Computed values

crystal; system; functional; remark; in-plane IR intensity per cell (x + y) [km/mol]
hydroxylated (101) face of α-cristobalite SiO2 with 4.9 OH nm⁻² present as single silanols; "band of the Mo-O stretch of O bonded to Mo (the lower in wavenumber of 2 such; one mode per cell) at the reacting site after the step O-SiMe3* + MoO2Cl2 → O-MoO2Cl* + SiMe3Cl (earlier: SiMe3(NMe2) binds at O-H and loses NMe2 as HNMe2), 1.6 nm² cell"; DFT-PBEsol; "not checked against measurements; the product may have lower forms; rough, from few k-points"; 230